Simulation summary

BaP8 (P-1, triclinic) / perturbation theory (r2SCAN) / electronic permittivity, as AMSET was given it: 9.9
InO (I4/mmm, tetragonal) / DFT-HSE06 / volume: 18.2 Å³ per atom
Pt5B2(11-3) surface (C2/m, monoclinic) / DFT-r2SCAN / work function: 5.32 eV
Ge3Te4 (Pna21, orthorhombic) / HSEsol / formation energy: -0.01 eV per atom
Ti8Nb (P6/mmm, hexagonal) / r2SCAN+rVV10 / density: 5.10 g/cm³ / energy above competing phases: 32 meV/atom / cohesive energy: 5.09 eV/atom / states at Fermi level: 0.90 per eV per atom
WB4 (P63/mmc, hexagonal) / G0W0 from r2SCAN / lifetime of electrons at 2 eV by G0W0: 16.3 fs / inelastic mean free path of electrons at 2 eV by G0W0: 12.1 nm / inelastic mean free path of electrons at 5 eV by G0W0: 2.1 nm / lifetime of holes at 2 eV by G0W0: 13.5 fs / inelastic mean free path of holes at 2 eV by G0W0: 6.2 nm
Ta3AlC (Cmcm) / r2SCAN, intrinsic part, bands filled at 300 K / spin Hall conductivity in r2SCAN: -976 ħ/e S/cm / spin Hall conductivity in r2SCAN with the spin along its own flow: 129 ħ/e S/cm
MgZn3Te4(103) surface (I-42m, tetragonal) / DFT-r2SCAN / surface energy: 0.45 J/m²
Fe5Ir3 (Cmmm), (221) surface / r2SCAN+rVV10 / work function: 5.04 eV
Cd2Sn2As3P (C2), (11-1) surface / DFT-r2SCAN / surface energy: 0.59 J/m²
La6WO12 (R-3, rhombohedral) / derived from AMSET without the carriers' screening of phonons (r2SCAN's bands fitted to HSE06's, with spin-orbit coupling), and from the phonons' Boltzmann equation (r2SCAN) / peak figure of merit with electrons at 900 K for the lattice scaled from 300 K: 0.0134
Cu2GeTeS2 (Imm2, orthorhombic) / DFT-r2SCAN / density: 5.19 g/cm³ / energy above competing phases: 25 meV/atom / cohesive energy: 3.61 eV/atom